Calculated properties

According to a mean-field microkinetic model on rev-vdW-DF2 (worse than guessing on published processes), MoCl5/Si2Cl6/H2 thermal ALD of MoSi2 on Si-terminated hexagonal MoSi2(10-11) (doses: 10 Pa for 2 s then 100 Pa for 10 s then 100 Pa for 10 s, with 5 s purges) (remark: this model missed its lab check; some by-products' volatility is assumed; saturation is unsure, as dense layers rebuild the surface; etching; that may be false, as this functional puts deposition too far uphill; the amount may depend on the film's assumed reach) has a net areal density of Mo atoms added per cycle at 400 °C of -5.0 atoms/nm² and a net areal density of Si atoms added per cycle at 400 °C of -10 atoms/nm².